Simulation summary

crystal & symmetry & system & theory & remark & computed band gap [eV] & measured \\
\hline
ZrO2 & P42/nmc & - & GW (G₀W₀@PBE) & - & 5.5 & band gap 5.8 eV (tetragonal) \\
PbTiSr₂O₆ & P4/mmm, No. 123 & - & PBE & doubtful & 0.2 & - \\
CuLaOSe & P4/nmm, No. 129 & under biaxial strain of -2.4% in the (001) plane, other dimensions fixed & GW (G₀W₀@PBE) & - & 2.6 & unstrained CuLaOSe (P4/nmm): band gap 2.8 eV (direct) \\
VZrN₂ & P4/mmm, No. 123 & keeping the ZrNbN₂ lattice & LDA & - & 0.0 & - \\
GeSb₂Se₄ & R-3m, No. 166 & applied [11-20]–[0001] shear of +1.12% & PBEsol & - & 0.0 & - \\
Sc₂Ge₂Te₅ & P-3m1, No. 164 & -4.5% [1-100] uniaxial strain & B3LYP & - & 1.1 & - \\
PdPt3Si4 & Amm2 & +1% uniaxial strain along [010] & PBE & - & 0.0 & - \\
SnHfS₄ & P-3m1, No. 164 & (0001) in-plane biaxial strain of -0.8% & PBE+D3(BJ) & - & 0.9 & - \\
Zn₃Cd₂MgO₆ & Cm, No. 8 & (100) in-plane biaxial strain of +2.4% & LDA & - & 0.4 & - \\
TaLaBa₂O₆ & R-3, No. 148 & - & HSE06@PBE & - & 5.4 & - \\
AlGa₂BN₄ & P3m1, No. 156 & 8 GPa & HSE06@PBE & - & 4.7 & - \\
Zn₂HgBeTe₄ & C2, No. 5 & (001) in-plane biaxial strain of +2.4% & LDA & - & 0.6 & - \\
MoHfN₂ & P-3m1, No. 164 & (11-20) in-plane biaxial strain of -1.6% & PBEsol & - & 0.0 & - \\
MgGeZn₂O₄ & Ima2, No. 46 & - & PBEsol & - & 1.0 & - \\
RbCuTe & P4/nmm & +1% biaxial strain in the (001) plane & GW (G₀W₀@PBE) & - & 0.7 & - \\
Sn₃Mg₂O₈ & C2/m, No. 12 & - & HSE06@PBE & - & 4.0 & - \\